First-principles data

1. isolated slab with 5 metal-atom layers built from bulk non-polar Pbcn ZrO$_{2}$ in the (001) orientation, indices based on a 5.0 × 5.6 × 5.2 Å unit cell, bare surfaces: r2SCAN+rVV10 (remark: not checked against measurements; the Pbcn crystal isn't quite a minimum) surface stress along the cell's 5.03 Å edge (positive if tensile) -0.08 N/m, surface stress perpendicular to the cell's 5.03 Å edge (positive if tensile) 3.65 N/m, magnitude of the shear surface stress along the cell's 5.03 Å edge 0.01 N/m
2. Si (#227), Si-site S at the (111) ISF, q = 0: r2SCAN (VASP) relaxation volume (far from the fault) -1.1 Å³
3. β-Si$_{3}$N$_{4}$ (#176), substitutional Mn impurity at the Si site (Mn$_\text{Si}$), at the chemical-potential limit giving the lowest formation energy, Δμ(Mn) = -0.65 eV, Δμ(Si) = -1.6 eV (elemental references): r2SCAN with HSE06 band edges (remark: the defect may not keep this charge in a larger cell; not checked against measurements) formation energy with Fermi level at valence band top (charge +2) 2.44 eV
4. an O vacancy near the interface of orthorhombic Hf0.5Zr0.5O2(100) on amorphous SiO2, 3.0 Å into the orthorhombic Hf0.5Zr0.5O2 from interface 2, at a site bonded to 2 Hf + 1 Zr, Fermi level at the VBM of orthorhombic Hf0.5Zr0.5O2, against O2 molecules: HISS (remark: one site in one model; not converged with the cell's size; not checked against measurements) formation energy (charge 0) 6.55 eV
5. the gas-phase reaction Ta(NH2)5 → Ta(NH2)4 + NH2: a collision-limit estimate on ωB97M(2)//PBE0-D3(BJ) (remark: not checked against measurements) log10 of an upper bound on the high-pressure rate constant in s⁻¹ (200 °C) -20.8, log10 of an upper bound on the high-pressure rate constant in s⁻¹ (300 °C) -14.0, log10 of an upper bound on the high-pressure rate constant in s⁻¹ (400 °C) -9.3
6. 2H-WSe$_{2}$ (#194), substitutional Sr impurity at the W site (Sr$_\text{W}$): HSE (remark: a further charge may be stable) highest stable charge 0.00 e, lowest stable charge -2 e
7. gas-phase dissociative electron attachment e⁻ + Mo(NtBu)Br → MoBr⁻ + NtBu: B2GP-PLYP-D3(BJ)//ωB97X-D3(BJ) (remark: not checked against measurements) thermochemical threshold energy at 0 K 3.69 eV
8. amorphous-phase InGaZnO$_{4}$, Ga atom (with a share of the trapped electrons; neighbours O at 1.91 and 1.98 Å; nearest metal Zn at 2.57 Å; 2.39 Å from the defect) at an O vacancy holding one H (charge -1; as H on metal; the missing O was bonded to 3 In and 1 Ga; nearest metals In at 2.1 Å, In at 2.3 Å, Ga at 2.4 Å, In at 2.6 Å and Ga at 3.7 Å): r²SCAN (remark: not checked against measurements; a learned potential made the glass; metals trap two of the electrons, and in HSE06 such forms are almost never as stable as charge +1; without the cell's charged background, about 0.2 eV higher per unit of positive charge; with the core hole its sign may differ) initial-state Ga 1s binding-energy shift (relative to its element's mean in the defect-free film) 0.34 eV, initial-state Ga 1s binding-energy shift (relative to the same atom without the defect) 0.02 eV
9. clean (100) facet of TiN, ordered monolayer of the phosphonic acid C4H11O3P (R-PO(OH)2 → RPO3H* + ½ H2, R = butyl), Γ = 4.48 molecules nm⁻², 2/cell: rev-vdW-DF2 (remark: this kind of calculation missed its lab check; such changes were mostly too negative) change in work function on coating 0.37 eV
10. otherwise H-covered Si(001) with a (2×1) reconstruction, reaction Ge2H6(g) → GeH3* + GeH3* (dissociative adsorption; GeH3 goes to the Si atom and GeH3 to the As atom) at the two atoms of one dimer (bare Si and bare As), cell cross-section 2.36 nm² parallel to the surface: transition-state theory on r2SCAN+rVV10 (remark: this method missed its lab check on barriers) log10 of the rate of crossing the barrier in s⁻¹ (from the gas at 1 Torr, per free site, 400 °C) 0.3, log10 of the rate of crossing the barrier in s⁻¹ (from the gas at 1 Torr, per free site, 600 °C) 0.8, log10 of the rate of crossing the barrier in s⁻¹ (from the gas at 1 Torr, per free site, 800 °C) 1.1, log10 of the rate of crossing the barrier in s⁻¹ (from the gas at 1 Torr, per free site, 1000 °C) 1.4, log10 of the rate constant of crossing the barrier in s⁻¹ (from the adsorbed state, 400 °C) 8.4, log10 of the rate constant of crossing the barrier in s⁻¹ (from the adsorbed state, 600 °C) 9.4
11. reactant complex of the gas-phase ligand exchange SiH3N(CH3)2 + Zn(C2H5)2 → SiH2(CH2CH3)(N(CH3)2) + ZnH(C2H5), spin multiplicity 1: PBE0-D3(BJ)//ωB97X-D3(BJ) (remark: not checked against measurements) enthalpy at 298 K relative to the separated reactants -27.7 kJ/mol
12. single adsorbed Al atom on Al(111) surface-alloyed with Zn to 25% of the top layer: transition-state theory on RPBE with r2SCAN+rVV10's prefactor (remark: not checked against measurements; a lower route may have been missed; the added element's arrangement is assumed; the prefactor is assumed, and may be tenfold off) rate per path of exchange with a surface atom (25 °C) 9.5e+08 s⁻¹, rate per path of exchange with a surface atom (100 °C) 5e+09 s⁻¹, rate per path of exchange with a surface atom (250 °C) 3.3e+10 s⁻¹, rate per path of exchange with a surface atom (400 °C) 9.6e+10 s⁻¹
13. Al(CH$_{3}$)$_{3}$/Rh(211): detailed balance with unit sticking on RPBE//rev-vdW-DF2 (remark: the same calculation in rev-vdW-DF2 missed its lab check on binding energies; some starts fell apart, so it may be short-lived) log10 of the desorption rate constant in s⁻¹ (200 °C) 10.9, log10 of the desorption rate constant in s⁻¹ (300 °C) 12.2, log10 of the desorption rate constant in s⁻¹ (400 °C) 13.1
14. perovskite SrTiO3 with 1 Hf for Ti in 4 formula units, (001) film clamped to the lattice of SrRuO3, space group P4, pseudocubic axes a ≤ b: r2SCAN+rVV10 (remark: not checked against measurements; functionals give different space groups; for one orientation of the dopants; the cell is polar, so this may be a frozen ferroelectric's response; omits the quantum motion that keeps real SrTiO3 non-polar; includes local shifts around the defects) ionic polarization from formal charges 9.4 μC/cm²
15. bare Mo(110) vs. amorphous Si$_{3}$N$_{4}$ (4.3 nm⁻² NH$_{2}$, 4.3 nm⁻² NH), initial uptake of MoO2Cl2 after the inhibitor 1,2,4-triazole (100 Pa; a full layer wherever it stays), precursor pressure of 10 Pa: transition-state theory on rev-vdW-DF2//r2SCAN+rVV10 (no better than guessing on published processes) (remark: this method missed its lab check on sticking probabilities; first steps on ideal surfaces, not a film's selectivity; one patch of a glass that a learned potential made; the limits are for a further step that takes 1 s or no time; the slab has a lower form; this approach missed its lab check on selectivity; uptake on Mo(110) may be too high) lower limit of log10 of the uptake rate on Mo(110) over that on Si3N4 (550 °C) 5.6, upper limit of log10 of the uptake rate on Mo(110) over that on Si3N4 (550 °C) 8.2
16. polar orthorhombic (Pca21) Hf0.5Zr0.5O2 with Gd on 6.25% of the cation sites, Ga on 6.25% of the cation sites and compensating vacancies on 3.12% of the O sites, stress-free, one quasi-random Hf14Zr14Gd2Ga2O62 cell, uniform polarization reversal with oxygen crossing the cation planes, through Pbcm: GGA-PBEsol (remark: the same calculation in r2SCAN+rVV10 missed its lab check; includes an atom's hop to another site; real films switch at far lower fields) intrinsic coercive field from the path's steepest slope (forward) 20.7 MV/cm, intrinsic coercive field from the path's steepest slope (backward) 15.5 MV/cm
17. bare Ru(0001), reaction [C7H5O]* + HfCp(NMe2)3 → NMe2* + [C7H5O]Hf(C5H5)(NMe2)2* (HfCp(NMe2)3 = (cyclopentadienyl)tris(dimethylamido)hafnium) at a full inhibitor layer of benzaldehyde (bound by benzaldehyde → C7H5O* + ½ H2; 2.5 per nm²), less one molecule per cell,, 1.57 nm² cell: r2SCAN+rVV10 (remark: not checked against measurements) reaction energy (from the separated reactants to the adsorbed products) -1.42 eV
18. HfO$_{2}$($\bar{1}$11) (monoclinic, hydroxylated, 2.3 terminal OH nm⁻² + 2.3 bridging OH nm⁻²), F atom (bonded to C, and to Hf of the surface; one of 2 alike) of intact adsorbed octafluorocyclobutane, adsorption density 0.76 nm⁻²: HSE06 ΔSCF on r2SCAN+rVV10 geometries (remark: its lab check passed, but had no case like this) core-level F 1s binding energy (from the vacuum level of the adsorbate-free surface, calibrated to one measured line) 694.11 eV
19. gas-phase abstraction Cu(iPr-amd) + CH3 → Cu(CH3CH(CH2)NC(CH3)NCH(CH3)CH3) + CH4, iPr-amd: N,N'-diisopropylacetamidinate: PW6B95-D3(BJ)//ωB97X-D3(BJ) (remark: the same calculation in ωB97M-V missed its lab check on activation energies) activation enthalpy at 298 K (from separated reactants, doublet path) 24.9 kJ/mol
20. ZrCl$_{4}$ on O-precovered Ir(111) (quarter monolayer, fcc hollows, 2×2 periodicity), molecularly adsorbed at 0.98 per nm²: r2SCAN+rVV10 net Bader charge on the adsorbate 0.17 e, work function change on adsorption 0.28 eV
21. amorphous In-Ga-Zn oxide (In:Ga:Zn = 2:1:3), O atom (bonded to 1 In and 3 Zn; 2.61 Å from the defect) at an O vacancy holding two H (charge 0; as two H on metals; the missing O was bonded to 1 In, 1 Ga and 2 Zn; nearest metals Ga at 1.9 Å, Zn at 2.1 Å, Zn at 2.1 Å, In at 2.4 Å and Zn at 3.3 Å): r²SCAN (remark: not checked against measurements; a learned potential made the glass; with the core hole its sign may differ) initial-state O 1s binding-energy shift (relative to its element's mean in the defect-free film) -0.15 eV, initial-state O 1s binding-energy shift (relative to the same atom without the defect) -0.14 eV
22. SiBCN glass (H atomic fraction 8%, model stoichiometry Si$_{28}$B$_{24}$N$_{54}$C$_{8}$H$_{10}$), reaction Si-C + HBr → Si-Br + H-C of one molecule with one Si-C bond, one site picked for a low-lying TS, d(Si–C) = 1.93 Å, attacked Si bound to 3 N + 1 C, leaving C to 2 B + 2 Si, ∠Si–C–X = 95°, 112°, 129°: r2SCAN on r2SCAN+rVV10 geometries (remark: not checked against measurements; the glass is a bond-switching model; this glass's gap and easiest reactions may be those of defects) energy of the molecule beside the bond before it reacts (relative to the free gas and the empty glass) -0.20 eV
23. gas-phase dissociative electron attachment e⁻ + WO2H(OiPr) → WO2H⁻ + OiPr: ωB97M-V//ωB97X-D3(BJ) (remark: not checked against measurements; a ground state's spin is unsure; spin-contaminated) thermochemical threshold energy at 0 K 2.91 eV
24. SiH$_{3}$F adsorbate on TaSi$_{2}$(10$\bar{1}$2), Si-terminated: rev-vdW-DF2 (remark: this method missed its lab check on binding energies; some starts fell apart, so it may be short-lived) harmonic free energy of adsorption at 10 Pa (200 °C) 0.25 eV, harmonic free energy of adsorption at 10 Pa (300 °C) 0.51 eV, harmonic free energy of adsorption at 10 Pa (400 °C) 0.76 eV